First-principles data

| Crystal | Case | Theory | Remark | Reaction energy from the separated reactants to the separated products [eV] |
|---|---|---|---|---|
| bare molybdenum(110) | reaction [C5H13O2Si]* + Mo(PhEt)2 → [C5H13O2Si]Mo(PhEt)* + PhEt (Mo(PhEt)2 = bis(ethylbenzene)molybdenum) at a full inhibitor layer of trimethoxy(propyl)silane (bound by Si(nPr)(OMe)3 → SiC5H13O2* + CH2O* + ½ H2; 2.0 per nm²), simulation cell cross-section 1.54 nm² | optB88-vdW//r²SCAN+rVV10 | not checked against measurements | 0.84 |